Simulation summary

When O vacancy near the amorphous SiO₂/amorphous InGaZnO₄ interface (model 2) (within non-crystalline InGaZnO₄, 2.3 Å from interface no. 1) is calculated with hybrid DFT (HSE06) (remark: one site in one model; one charge is only metastable; the defect moves or rebonds away from this site; an unsure charge correction; a lower structure may be missing; this method missed its lab check), the +2/+1 CTL referenced to the VBM of amorphous InGaZnO₄ is 4.73 eV.